First-principles data

Mg2TiGeO6 [R3], Ga substituting for Ge, 1 in 4
functional: r2SCAN+rVV10
remark: doubtful: it includes the strain energy of another functional's geometry
energy of substitution: 1.97 eV

W$_3$MoS$_4$Se$_4$ [No. 25], Sb substituting for Se (site 1 of 2), site fraction 1/8
functional: SevenNet-0 (machine-learned potential)
remark: doubtful: it includes the strain energy of another functional's geometry
energy of substitution: 1.05 eV

Mo$_3$CrN$_4$ [No. 164], In substituting for Cr, site fraction 1/4
functional: SevenNet-l3i5 (machine-learned potential)
energy of substitution: 2.39 eV

InGaTe$_2$ [No. 187], Pb substituting for In, site fraction 1/8
functional: PBE+D3(BJ)
energy of substitution: 0.99 eV

Sr$_3$P$_4$ [No. 9], Si substituting for P (8-fold site), site fraction 1/16
functional: r2SCAN+D3(BJ)
remark: doubtful: it includes the strain energy of another functional's geometry
energy of substitution: 1.29 eV

MgGa$_2$GeN$_4$ [No. 25], Bi substituting for Ge, biaxially strained by +2% in the ordered crystal's own (001) plane, 1 out of 4
functional: GGA-PBE
remark: doubtful: it includes the strain energy of another functional's geometry
energy of substitution: 3.66 eV

ScOs$_2$ [No. 194], Mg substituting for Sc, site fraction 1/12
functional: GGA-PBEsol
energy of substitution: 1.48 eV

InGaSeTe [No. 160], Bi substituting for Te, site fraction 1/7
functional: PBE+D3(BJ)
energy of substitution: 1.22 eV

Sb$_2$Se$_3$, Sn substituting for Sb in a sheet, site fraction 1/14
functional: SevenNet-l3i5+D3(BJ) (machine-learned potential)
energy of substitution: -0.37 eV

Ga$_3$Al$_2$P$_3$As$_2$ [No. 8], In substituting for Ga (next to 4 As), site fraction 1/9
functional: DFT-LDA
energy of substitution: 0.52 eV

defect chalcopyrite ZnAl$_2$Se$_4$, Ge substituting for Al (site 1 of 2), site fraction 1/10
functional: WC
remark: doubtful: it includes the strain energy of another functional's geometry
energy of substitution: 2.37 eV

NaAu$_2$ [No. 227], Hf substituting for Na, site fraction 1/8
functional: GGA-PBE
energy of substitution: 1.56 eV

4H-Ge [No. 194], Al at a substitutional site (site 2 of 2), site fraction 1/32
functional: GGA-PBE
energy of substitution: 0.26 eV

Ga$_4$AsN$_3$ [No. 215], Ge substituting for Ga, site fraction 1/16
functional: GGA-PBE
remark: doubtful: it includes the strain energy of another functional's geometry
energy of substitution: 0.39 eV

Li$_2$GaPTe [No. 123], Sn substituting for P, site fraction 1/5
functional: GGA-PBEsol
remark: doubtful
energy of substitution: 1.20 eV

As4P [Cm], Ge substituting for As (site 3 of 8), 1 in 24
functional: PET-OMAD-S (machine-learned potential)
remark: doubtful: it includes the strain energy of another functional's geometry
energy of substitution: 0.01 eV